DFT results

optB88-vdW run on tetragonal V2RhNi (P4/mmm) finished: theoretical VBM–CBM gap = 0.00 eV